crystal  space group  theory  remark  calculated E_g (direct) [eV]
erbium scandium oxide (ErScO3)  R-3, No. 148  hybrid DFT (HSE06)  4f levels left out  6.44
C2K2O6Zn  C2/m, No. 12  hybrid DFT (HSE06)  -  5.19
lead magnesium fluoride (Pb2MgF6)  P-3m1, No. 164  hybrid DFT (HSE06)  -  6.27
lead indium bromide (PbInBr3)  R3c, No. 161  hybrid DFT (HSE06)  -  3.22